DFT results

GeSn₂N₄ [Pm, #6]; MACE-MPA-0 (machine-learned potential); enthalpy of formation 0.17 eV/atom